Calculated properties

| crystal | symmetry | system | method | surface energy [J/m2] |
|---|---|---|---|---|
| FeNi | P-6m2 | (11-20)-oriented surface, 7.4 Å film | PET-OMat-S (machine-learned potential) | 2.4 |